DFT results

Compound, Space group, Case, Functional, Remark, Result, experiment
trigonal LN, -, -, HSE06@PBE, -, calculated E_g (direct) 5.500 eV, "smallest direct gap 3.9 eV (single crystal, 298 K, direct transition)"
(0001)-oriented α-quartz germanium oxide surface, -, 5.7 Å thick layer, HSE06@PBE, -, calculated E_gap 3.87 eV, "bulk GeO2 (hexagonal, quartz type, P3121): band gap 6.6 eV"
(111)-oriented L12-ordered Fe3Pt surface, -, 8.6 Å thick layer, LDA, doubtful: it includes the strain energy of another functional's geometry, surface energy 2.46 J m-2, -
(11-20)-oriented rhombohedral CoAuSi4 surface, "R-3m, no. 166", 7.8 Å thick layer, LDA, -, WF 5.11 eV, -
beta-manganese(IV) oxide, -, "Sn at the Mn position (Sn(Mn)), 1 of 8 replaced", r²SCAN, -, substitutional energy 1.20 eV, -
GaAs (gallium(III) arsenide), -, "(110) surface plane, 12.2 Å thick layer", GGA-PBEsol, -, electron affinity 3.98 eV, "electron affinity 4.07 eV (single crystal, (110) face, photoelectric threshold minus gap)"
(111)-oriented Cu3Au-type ScPt3 surface, -, 4.6 Å thick layer, AM05, -, density of states within about 0.2 eV of the Fermi energy 1.145 states/eV per atom, -
monoclinic Cs3AlO3, "P2_1/c, no. 14", "P at the O position (P(O)) (site 2 of 3), 1 of 12 replaced", GGA-PBEsol, -, substitutional energy 5.07 eV, -
SnSi3C2Ge2, Pmm2, "P substituting for C (next to 4 Si), 1 in 8", LDA, -, density of states within about 0.4 eV of the Fermi energy 0.273 states/eV per atom, -
zinc-blende CdSe, F-43m, "P substituting for Se, 1 in 16", PBE+D3(BJ), doubtful: it includes the strain energy of another functional's geometry, substitutional energy 2.01 eV, -
hexagonal Zn3CdTe4, "P6_3mc, no. 186", -, MACE-MPA-0 (machine-learned potential), -, average volume per atom 31.5 Å3/atom, -
rhombohedral Pb3CdSe2Te2, "R-3m, no. 166", "neutral Se antisite on the Pb site (Se(Pb)) (next to 6 Se), 32-atom simulation cell, with respect to the elemental phases", PET-MAD-S 1.6 (machine-learned potential), -, E_form 2.34 eV, -
(11-20)-oriented trigonal CdZnO2 surface, "P3m1, no. 156", 3.4 Å thick layer, PBE+D3(BJ), -, valence band maximum below the vacuum level 5.87 eV, -
BaFe2PAs, I4mm, "(100) surface, 7.8 Å film", GGA-PBE, doubtful, density of states within about 0.2 eV of the Fermi energy 1.451 states/eV per atom, -
tetragonal SiO2 (silicon dioxide), "I4_1/amd, no. 141", "(100) surface plane, 3.5 Å thick layer", HSE06@PBE, -, calculated E_gap 7.02 eV, "bulk SiO2 (quartz, P3121): band gap 9.0 eV (approximate)"
delta-WN, P-6m2, "(11-20) surface, 4.3 Å film", GGA-PBE, doubtful: it includes the strain energy of another functional's geometry, surface energy 2.25 J m-2, -